At the GGA-PBEsol level, an orthorhombic Cu₂In(001) slab in Cmcm, no. 63 (t_film = 10.7 Å) shows a calculated band gap of 0.00 eV.

At the HSE06 level, orthorhombic SnPbSi₆C₄Ge₄ in Amm2, no. 38 (remark: doubtful: it includes the strain energy of another functional's geometry) shows a ΔE_mix vs. Fmm2 SnSi₃C₂Ge₂ and Fmm2 PbSi₃C₂Ge₂ of 3.301 meV per atom.

According to LDA, the (010) surface of Au3In2Bi in Cmcm (11.5 Å film) has a calculated band gap of 0.00 eV.

According to PET-MAD-S 1.6 (machine-learned potential), a Sb substitutional on Ge (SbGe) (site 2 of 9) in monoclinic Ge₉Si₅ in Cm, no. 8 (1 out of 27) has an energy of substitution of 0.81 eV.

According to mBEEF, a neutral Ca vacancy in CaYAgCu in F-43m (32-atom cell) has a density of states within about 0.4 eV of the Fermi energy of 0.719 states/eV per atom.

At the SevenNet-0 (machine-learned potential) level, rhombohedral NbV₂C₂ in R3̄m, no. 166 shows an isotropic shear modulus μ (Hill approximation) of 78.40 GPa, an isotropic Young's modulus in the Voigt–Reuss–Hill (VRH) scheme of 211.2 GPa, an elastic stiffness constant C11 of 336.7 GPa, an elastic stiffness constant C12 of 156.4 GPa, an elastic stiffness constant C13 of 185.2 GPa and an elastic stiffness constant C33 of 344.4 GPa.

At the MN12-SX level, a Ga substitutional on Al (GaAl) in tetragonal zinc aluminum selenide in I4₁/amd, no. 141 (1 out of 8) shows a calculated largest spacing between adjacent energy levels near the Fermi level of 1.953 eV and a calculated HOMO-LUMO energy gap ΔE_HL of 1.953 eV. Experimentally, undoped ZnAl2Se4 (I-4) has a band gap of 3.68 eV (single crystal, 10 K, direct, from A exciton series limit, E||c, excitonic reflection spectra).

At the BEEF-vdW level, a monoclinic SrCu₃Ge₂(100) slab in C2/m, no. 12 (t_film = 7.1 Å) shows an electron work function of 3.86 eV.

According to HISS, a monoclinic LiCrGe₂O₆(001) slab in C2/c, no. 15 (t_film = 10.2 Å) has an E_vac − E_VBM of 7.88 eV.

According to HSE06, the (10-10) surface of Hf3IrAu2Al3 in P-62m (11.6 Å film) has a calculated band gap of 0.00 eV.

According to r²SCAN, trigonal Be₃HgZn₂Te₆ in P3m1, no. 156 has a unit-cell parameter a of 4.191 Å and a lattice parameter c of 20.99 Å.

According to mBEEF, a tetragonal Ni₂CuAl(100) slab in I4/mmm, no. 139 (t_film = 3.7 Å) has a density of states within about 0.2 eV of the Fermi energy of 0.559 states/eV per atom.

At the LDA level, monoclinic Lu₂SiGeO₇ in Cm, no. 8 (remark: doubtful: it includes the strain energy of another functional's geometry) shows a formation energy of -3.17 eV/atom.

At the GGA-PBEsol level, a Cu substitutional on Rh (CuRh) in cubic SrMgRh₄ in F4̄3m, no. 216 (25% Cu substitution) shows a density of states within about 0.4 eV of the Fermi energy of 0.952 states/eV per atom.

At the PET-OMAD-S (machine-learned potential) level, a neutral Ga vacancy (site 2 of 4) in In2Ga6P7As in Cm (32-atom cell, from the pure elements) shows a ΔE_f of 3.64 eV.

According to HSE06, orthorhombic La₄Ti₂N₄TeS₃ in Amm2, no. 38 has a mass density of 5.772 g/cm^3, an avg. NN distance r_NN of 2.398 Å, a unit-cell parameter a of 5.761 Å, a b of 5.762 Å, a lattice parameter c of 16.14 Å and a mean nearest-neighbor distance d_NN(S) of 2.519 Å.

According to WC, Zn substituting for Pd (site 1 of 4) in Ca2Pd9Bi in P4/mmm (1 in 18) has a density of states within about 0.4 eV of the Fermi energy of 0.589 states/eV per atom.

At the HSE06 level, a neutral S-site vacancy (VS) (site 1 of 7) in rhombohedral Cd₇HgS₇Se in R3m, no. 160 (calculated in a cell of 48 atoms) shows a calculated largest spacing between adjacent energy levels near the Fermi level of 1.156 eV and a calculated HOMO-LUMO energy gap ΔE_HL of 1.156 eV.

According to HSE06, an In substitutional on Al (InAl) in tetragonal FeGa₄Al in I4/mcm, no. 140 (1 out of 4) has a density of states within about 0.4 eV of the Fermi energy of 0.308 states/eV per atom.

At the GGA-PBEsol level, orthorhombic ordered Zr₀.₂₅Ti₀.₇₅Ni₂ in Immm, no. 71 shows a density of states within about 0.4 eV of the Fermi energy of 0.903 states/eV per atom.

At the r²SCAN level, a (010) film of Ti4In (about 8 Å thick ({001} on the underlying tetragonal axes), with Al for the outermost In) shows a net magnetization of 0.56 μB per atom.

According to rev-vdW-DF2, a thin film exposing the (110) face of HfTi₂Se (≈10-Å-thick layer, indices in the ordered crystal's lattice basis) has an electron work function of 3.58 eV.

According to r²SCAN, Cl substituting for Se in Zn3S2Se in P3m1 (1 in 4) has a calculated largest spacing between adjacent energy levels near the Fermi level of 2.230 eV and a calculated HOMO-LUMO energy gap ΔE_HL of 0.000 eV.

According to HSE06, zircon-type neodymium chromate(V) has a calculated band gap of 0.00 eV.